Calculated properties

HSE06 hybrid DFT run on AgFe2InTe4 (I-42m, No. 121) finished: calculated direct gap Eg^dir = 2.01 eV
r2SCAN+rVV10 run on Nb3Tc2 (I4/mmm, No. 139) finished: density = 9.66 g/cm³, E_compound − E_competing phases = 0 meV atom⁻¹, energy of cohesion = 7.08 eV atom⁻¹, total DOS at the Fermi energy = 0.41 per eV per atom
r2SCAN+U run on CuMn2O6 (P-31m) finished: density = 5.26 g/cm³, E_compound − E_competing phases = 151 meV atom⁻¹, total DOS at the Fermi energy = 0.41 per eV per atom
TASK run on K2NaCl3 (P-3m1) finished: calculated energy difference ΔEg between the smallest direct and fundamental band gaps in TASK = 0.00 eV